Computed values

## 3C-SiC, interstitial magnesium, defects of charge +2 at 1×10²⁰ cm⁻³, 300 K, single-mode relaxation time approximation, no scattering by free electrons or holes
PBEsol (partly with r²SCAN force constants) + T-matrix and Boltzmann transport results
remark: the same calculation in r2SCAN missed its lab check on dopants that give free carriers; the defect's scattering is probably a little low; may not be converged in the phonon mesh
phonon frequency (below which 50% of the heat is carried): 3.4 THz
phonon mean free path (below which 50% of the heat is carried): 950 nm

## cubic diamond (C), substitutional aluminum, defect charge +1, spin moment 2 μ_B, concentration 1·10²⁰ cm⁻³, RTA solution at T = 300 K, neglecting scattering by free electrons and holes
PBEsol (partly with r²SCAN force constants) + T-matrix and Boltzmann transport results
remark: the same calculation in r2SCAN missed its lab check on dopants that give free carriers; leaves out scattering by the defect's spin or reorientation; rough, as its spin state depends on the k-points
phonon frequency (below which 50% of the heat is carried): 5.4 THz
phonon mean free path (below which 50% of the heat is carried): 1300 nm